DFT results

compound & system & method & remark & E$_{c}$ − ε(1−/1+) [eV] \\
\hline
amorphous InGaZnO$_{4}$ (quenching rate = 270 K/ps) with one O atom replaced by N & O site originally coordinated by two Zn (2.00, 2.00 Å), one In (2.09 Å) and one Ga (2.26 Å) & HSE06 (relaxed in HSE06) & a learned potential made the glass; not checked against measurements, and a related check on crystals missed; the RPA puts such levels lower in energy; one site in one model; includes a lasting rearrangement of the glass & 0.45 \\